First-principles data

compound  space group  case  theory  remark  surface energy γ [J/m²]
Ti$_2$NbZn  Fm$\bar{3}$m, no. 225  (111) slab  r²SCAN  -  2.0
Sr$_4$IrZn$_3$  Pm, no. 6  (100) slab  r²SCAN  -  0.7
Si$_6$O$_{11}$(C$_4$H$_{10}$N$_2$)(OH)$_2$  C2/c, no. 15  (10$\bar{1}$) slab  r²SCAN  perhaps lowered by a distortion  1.8
ZrTiMo  Imma, no. 74  (110) slab  r²SCAN  -  2.2
Gd2Si2O7  P21/c  (001) surface  r²SCAN  -  0.9
Cu$_2$Cd$_2$In  P$\bar{3}$m1, no. 164  (10$\bar{1}$1) slab  r²SCAN  -  0.9
W$_2$CoB$_2$  Immm, no. 71  (010) slab, no spin  r²SCAN  -  3.5
Pr$_2$GeAs  Cmcm, no. 63  (101) slab  r²SCAN  -  0.8